DFT results

[r2SCAN with semicore states] amorphous Ga-Zn-O with Ga:Zn = 1:5, Zn atom (bonded to 4 O at 1.99 to 2.14 Å), defect-free, quenched sample 5 (remark: such values missed their lab check; a learned potential made the glass): C_Q (e²qQ/h) of ⁶⁷Zn = 20.8 MHz